A Zn atom (bonded to 4 O; to 5 O without the defect; 3.37 Å from the defect) at an O vacancy holding two H (charge 0; as two H on metals; the missing O was bonded to 1 Ga and 2 Zn; nearest metals Zn at 1.7 Å, Ga at 2.2 Å, Zn at 2.6 Å, Zn at 3.3 Å and Ga at 3.7 Å) in amorphous InGaZnO4 of low density (5.53 g/cm³) was studied in DFT-r2SCAN (remark: such values missed their lab check; a learned potential made the glass; includes a lasting rearrangement of the glass), where its zinc-67 quadrupolar coupling C_Q equals -22.4 MHz and its asymmetry parameter of the nuclear quadrupole interaction equals 0.67.